Simulation summary

Crystal, Space group, Case, Method, Remark, Result, experiment
AlB3P4, Imm2, -, PBE+D3(BJ), -, lowest optical phonon at the zone centre (negative if imaginary) -205.8 cm⁻¹, -
MoOS, P4/nmm, -, PET-OMat-S (machine-learned potential), -, lowest optical phonon at the zone centre (negative if imaginary) 93.92 cm⁻¹, -
hexagonal close-packed Zr, -, -, MACE-MPA-0 (machine-learned potential), -, lowest optical phonon at the zone centre (negative if imaginary) 63.62 cm⁻¹, -
B2 ScAl, Pm-3m, +3% (111) biaxial strain, DFT (PBEsol), -, lowest optical phonon at the zone centre (negative if imaginary) 253.1 cm⁻¹, -
YSc6InN8, C2/m, -, PET-MAD-S 1.6 (machine-learned potential), -, lowest optical phonon at the zone centre (negative if imaginary) 127.5 cm⁻¹, -
Li2SrSnS4, I-42m, -, r2SCAN meta-GGA, -, lowest optical phonon at the zone centre (negative if imaginary) 100.2 cm⁻¹; mean electronic relative permittivity 4.655; long-wavelength refractive index (mean over directions) 2.158; birefringence (extraordinary less ordinary index) -0.027, -
alpha-GaN, -, "(0001)-plane biaxial strain: +2%, cell clamped out of plane", DFT (PBEsol), -, lowest optical phonon at the zone centre (negative if imaginary) 139.7 cm⁻¹, -
rhombohedral Al4C3, -, +3% (0001) biaxial strain, DFT (PBEsol), -, lowest optical phonon at the zone centre (negative if imaginary) 169.8 cm⁻¹; mean electronic relative permittivity 8.388; long-wavelength refractive index (mean over directions) 2.896, "unstrained Al4C3 (R-3m): refractive index 2.7 (at 589 nm, single value)"
CuO, P63mc, -, DFT (PBEsol), -, lowest optical phonon at the zone centre (negative if imaginary) 66.38 cm⁻¹, -
AlInAsSb, Pmm2, -, MACE-MPA-0 (machine-learned potential), -, lowest optical phonon at the zone centre (negative if imaginary) 58.63 cm⁻¹, -
CoAl2, I4/mmm, -, EAM (force field), -, lowest optical phonon at the zone centre (negative if imaginary) 192.3 cm⁻¹, -
full-Heusler NbFe2Al, Fm-3m, -, SevenNet-0 (machine-learned potential), -, lowest optical phonon at the zone centre (negative if imaginary) 152.6 cm⁻¹, -
BaGeO3, R32, -, MACE-MPA-0+D3(BJ) (machine-learned potential), -, lowest optical phonon at the zone centre (negative if imaginary) -166.2 cm⁻¹, -
TaW, Cmmm, +2.4% biaxial strain in the (001) plane, DFT (PBE), -, lowest optical phonon at the zone centre (negative if imaginary) 141.2 cm⁻¹, -
WMoSe3Te, P3m1, -0.8% (0001) biaxial strain, rev-vdW-DF2, -, lowest optical phonon at the zone centre (negative if imaginary) 25.02 cm⁻¹, -
AuTlTe2, I-4m2, -, DFT (PBEsol), -, lowest optical phonon at the zone centre (negative if imaginary) 40.41 cm⁻¹, -
plattnerite (PbO2), -, -, PW91, -, lowest optical phonon at the zone centre (negative if imaginary) -93.60 cm⁻¹, -
Fe2CoPdB4, Pm, -, PET-OMat-S (machine-learned potential), -, lowest optical phonon at the zone centre (negative if imaginary) 145.7 cm⁻¹, -
Fe2GaP, P21, -, MACE-MPA-0 (machine-learned potential), -, lowest optical phonon at the zone centre (negative if imaginary) 117.4 cm⁻¹, -
BN, -, "sheet, +2% biaxial strain in its plane", PET-MAD-S 1.6 (machine-learned potential), -, lowest optical phonon at the zone centre (negative if imaginary) 709.6 cm⁻¹, -
scheelite-type ZrSiO4, -, +1% (100) biaxial strain, DFT (PBEsol), -, lowest optical phonon at the zone centre (negative if imaginary) 192.2 cm⁻¹; mean electronic relative permittivity 4.599; long-wavelength refractive index (mean over directions) 2.145, "unstrained ZrSiO4 (phase not stated): electronic permittivity 3.8 (from refractive index squared); unstrained ZrSiO4 (zircon): refractive index 1.923 (at 589 nm, birefringent)"
ordered AlAs0.5Sb0.5, R3m, +0.8% (10-10) biaxial strain, MACE-MPA-0+D3(BJ) (machine-learned potential), -, lowest optical phonon at the zone centre (negative if imaginary) 59.97 cm⁻¹, -
TaNb3Bi4, Pmm2, -, PET-OMAD-S (machine-learned potential), -, lowest optical phonon at the zone centre (negative if imaginary) 35.75 cm⁻¹, -
Mn3RhN, Pm-3m, under 3 GPa pressure, PBE+rVV10L, -, lowest optical phonon at the zone centre (negative if imaginary) -122.2 cm⁻¹, -
orthorhombic SiSe2, -, +3% (100) biaxial strain, DFT-LDA, doubtful: it relaxed to a cell whose proportions differ from the given one's by over 8%, lowest optical phonon at the zone centre (negative if imaginary) 57.06 cm⁻¹, -
HgZnSSe, R3m, -, DFT (PBE), -, lowest optical phonon at the zone centre (negative if imaginary) 34.28 cm⁻¹, -
Pt2NiZn, C2/m, -, PET-OMat-S (machine-learned potential), -, lowest optical phonon at the zone centre (negative if imaginary) 103.1 cm⁻¹, -
AlCl3, -, nanosheet, DFT (PBEsol), -, lowest optical phonon at the zone centre (negative if imaginary) 107.6 cm⁻¹, -
Fe7Co5Ni2, P2/m, -, EAM (force field), -, lowest optical phonon at the zone centre (negative if imaginary) 79.95 cm⁻¹, -
In2TeS, Fmmm, -, MACE-MPA-0 (machine-learned potential), -, lowest optical phonon at the zone centre (negative if imaginary) -28.89 cm⁻¹, -
ordered CdSe0.5Te0.5, P3m1, -, DFT (PBEsol), -, lowest optical phonon at the zone centre (negative if imaginary) 27.66 cm⁻¹, -
MgZn2O3, P-3m1, under 12 GPa pressure, PBE+D4, -, lowest optical phonon at the zone centre (negative if imaginary) 132.8 cm⁻¹; mean electronic relative permittivity 4.342, -